First-principles data

formula	symmetry	method	formation energy per atom [eV per atom]
FeTi(BO3)2	P-3	r2SCAN+U	-2.56